Computed values

Task: estimate the r2SCAN+rVV10 result for In3Se4 (R-3m).
Answer: root-mean-square displacement of In along one axis at 0 K 0.044 Å and root-mean-square displacement of Se along one axis at 0 K 0.045 Å

Task: estimate the r2SCAN+rVV10 result for La4N2S3 (C2/m, no. 12).
Answer: root-mean-square displacement of La along one axis at 0 K 0.034 Å, root-mean-square displacement of N along one axis at 0 K 0.059 Å and root-mean-square displacement of S along one axis at 0 K 0.055 Å

Q: What does DFT-r2SCAN give for HfZrON2 (I4mm, no. 107)?
A: The root-mean-square displacement of Hf along one axis at 0 K is 0.028 Å, the root-mean-square displacement of Zr along one axis at 0 K is 0.032 Å, the root-mean-square displacement of O along one axis at 0 K is 0.070 Å and the root-mean-square displacement of N along one axis at 0 K is 0.052 Å.

Q: What does r2SCAN+U give for MgNiO2 (R-3m)?
A: The root-mean-square displacement of Mg along one axis at 0 K is 0.047 Å, the root-mean-square displacement of Ni along one axis at 0 K is 0.037 Å and the root-mean-square displacement of O along one axis at 0 K is 0.051 Å.

Q: What does DFT-r2SCAN give for ZnSeO3 (P2_1/c, no. 14)?
A: The root-mean-square displacement of Zn along one axis at 0 K is 0.045 Å, the root-mean-square displacement of Se along one axis at 0 K is 0.040 Å and the root-mean-square displacement of O along one axis at 0 K is 0.063 Å.

Task: estimate the r2SCAN+U result for zinc cobalt oxide (ZnCoO3) (C2/c, no. 15).
Answer: root-mean-square displacement of Zn along one axis at 0 K 0.042 Å, root-mean-square displacement of Co along one axis at 0 K 0.034 Å and root-mean-square displacement of O along one axis at 0 K 0.053 Å

Task: estimate the r2SCAN+U result for low-temperature 2H-BaMnO3.
Answer: root-mean-square displacement of Ba along one axis at 0 K 0.040 Å, root-mean-square displacement of Mn along one axis at 0 K 0.037 Å and root-mean-square displacement of O along one axis at 0 K 0.056 Å

Task: estimate the DFT-r2SCAN result for PtInF6 (P-1).
Answer: root-mean-square displacement of Pt along one axis at 0 K 0.032 Å, root-mean-square displacement of In along one axis at 0 K 0.037 Å and root-mean-square displacement of F along one axis at 0 K 0.067 Å